Simulation summary

Q: What does HSE06 hybrid DFT give for Al substituting for Ga (site 1 of 2) in In3GaAs4 [Cm] (1 in 6) (remark: doubtful: it includes the strain energy of another functional's geometry)?
A: The ΔE_sub is -0.35 eV.

Task: estimate the HSE06 hybrid DFT result for Ir at the Zn position (site 1 of 3) in alpha-trizinc diphosphide [P42/nmc] (1/24 substitution) (remark: doubtful: it includes the strain energy of another functional's geometry).
Answer: ΔE_sub 1.63 eV

Task: estimate the HSE06 hybrid DFT result for Ti substituting for Zr in ScZrPd6 [P4/mmm] (1 in 4) (remark: doubtful: it includes the strain energy of another functional's geometry).
Answer: ΔE_sub 1.07 eV

Task: estimate the HSE06 hybrid DFT result for Ni at the Pt position (site 3 of 3) in intermetallic Sr2CaPt4Ga3 [C222] (1/12 substitution).
Answer: ΔE_sub 1.96 eV

Q: What does OFR2 give for Nb at the S position in SO3 (sulfur(VI) oxide) [P21/c] (1/8 substitution) (remark: doubtful: it includes the strain energy of another functional's geometry)?
A: The ΔE_sub is -3.58 eV.

Q: What does PET-OMat-S+D3(BJ) (machine-learned potential) give for Br at the Se position in SbSeCl [P63mc] (1/18 substitution)?
A: The ΔE_sub is -0.54 eV.

Task: estimate the r²SCAN+rVV10 result for In at the Sn position in Sn2WMo2S10 (tin tungsten molybdenum sulfide) [P1] (1/4 substitution).
Answer: ΔE_sub -0.02 eV

Q: What does r2SCAN meta-GGA give for Hg at the In position in intermetallic Ti2MnIn [P4/mmm] (1/8 substitution)?
A: The ΔE_sub is 0.24 eV.